DFT results

* LiGdHg6Cd4Te4Se8 (P1, No. 1): r2SCAN+rVV10 (remark: the magnetic order is undecided) magnetic moment per atom 0.29 μ_B/atom
* BaCuGeO (P4/nmm, No. 129): r2SCAN+rVV10 magnetic moment per atom 0.00 μ_B/atom
* CrAl3C3 (P6_3/mmc, No. 194): DFT (r2SCAN) magnetic moment per atom 0.00 μ_B/atom
* Heusler Ru2FeSn: DFT (r2SCAN) magnetic moment per atom 1.09 μ_B/atom [experiment: saturation moment per atom 0.825 μB (Heusler, 77 K, in a field of 7 kOe)]
* GdCu11(BO4)(PO4)3 (Cm, No. 8): DFT (r2SCAN) (remark: the magnetic order is undecided) magnetic moment per atom 0.22 μ_B/atom
* Ag20Bi3RuF32 (I-4, No. 82): HSEsol (remark: the magnetic order is undecided) magnetic moment per atom 0.09 μ_B/atom
* V4Mn3Co (Im-3m, No. 229): DFT (r2SCAN) magnetic moment per atom 0.23 μ_B/atom
* H2BPO5 (P1, No. 1): r2SCAN+D4 magnetic moment per atom 0.00 μ_B/atom
* khatyrkite (CuAl2): DFT (PBEsol) magnetic moment per atom 0.00 μ_B/atom
* Na2PtCuSn2 (P3m1, No. 156): DFT (r2SCAN) magnetic moment per atom 0.00 μ_B/atom
* ZnV3O6 (R3, No. 146): DFT (r2SCAN) magnetic moment per atom 0.50 μ_B/atom
* LiLaMo6Se6S2 (P1, No. 1): r2SCAN+rVV10 magnetic moment per atom 0.00 μ_B/atom
* V2GaAl20 (Fd-3m, No. 227): DFT (r2SCAN) magnetic moment per atom 0.00 μ_B/atom
* Cs5Sc2Te4 (P-3m1): r2SCAN+rVV10 (remark: the magnetic order is undecided) magnetic moment per atom 0.17 μ_B/atom
* Se8S (C2, No. 5): DFT (r2SCAN) magnetic moment per atom 0.00 μ_B/atom
* CsNb2Sb2 (P-3m1): r2SCAN+rVV10 magnetic moment per atom 0.00 μ_B/atom